{"formula": "tetragonal Fe₃Hf₂MnZr₂", "sg": "P4mm, no. 99", "case": "periodic 2/2 multilayer", "xc": "PBEsol+DMFT", "largest lasting moment of a d shell in the paramagnet [μB]": 0.497, "largest instantaneous moment of a d shell [μB]": 1.906, "mass enhancement of the quasiparticles": 1.445}